DFT results

compound  symmetry  functional  remark  enthalpy of formation [eV per atom]  experiment
Rh2CuInB  P4/mmm  MACE-MPA-0 (machine-learned potential)  -  -0.31  -
YRhPtZn  F-43m  r2SCAN+D3(BJ)  -  -0.79  -
HfSnO4  I-4m2  RPA@r2SCAN  -  -2.76  -
MoV2C2  R-3m  PET-MAD-S 1.6 (machine-learned potential)  -  -0.38  -
FePdNi4  F-43m  MACE-MPA-0 (machine-learned potential)  -  0.03  -
CsRbV2P4  F-43m  DFT-PBEsol  -  -0.27  -
Ba2NiHg  R3m  r2SCAN+rVV10  -  -0.17  -
BiAsSeTe2  P2/m  HSE06+D3(BJ)  -  -0.16  -
V3SnN  Pm-3m  DFT (LDA)  -  -0.71  -
Sn5Ge4Pb3  Cm  N12  -  0.22  -
HfTiIn  P4/nmm  DFT-HSE06  -  0.04  -
CsHg2InSe4  I222  DFT (LDA)  -  -0.57  -
SrZnTeO5  C2/c  r2SCAN+D3(BJ)-ATM  -  -1.94  -
RbIF6  R-3  r2SCAN+D3(BJ)-ATM  -  -2.10  -
tetragonal silver gallium sulfide  -  PET-OMAD-S+D3(BJ) (machine-learned potential)  -  -0.57  formation enthalpy -302.8 kJ/mol, or -0.7846 eV/atom (298 K, EMF)
Mg3HgSe4  P-43m  PET-MAD-S 1.6 (machine-learned potential)  -  -1.16  -
Sn3Ge5  Cm  PET-MAD-S 1.6 (machine-learned potential)  -  0.05  -
barium hexafluorotitanate  Cmme  DFT (LDA)  doubtful: it includes the strain energy of another functional's geometry  -3.84  -
Ca2RuRhGe2  P-4m2  r2SCAN-L  doubtful: it includes the strain energy of another functional's geometry  -0.67  -
Cs3Au2Br  Immm  DFT-r2SCAN  -  -0.91  -
IrPdAl4  C2/m  r2SCAN+SOC  -  -0.68  -
Hf2CrN  Immm  PET-OMat-S (machine-learned potential)  -  -0.68  -
Os2AlInO8  P-1  MACE-MPA-0 (machine-learned potential)  -  -1.63  -
CsNaIn2Br4  P2/m  MACE-MPA-0 (machine-learned potential)  -  -1.26  -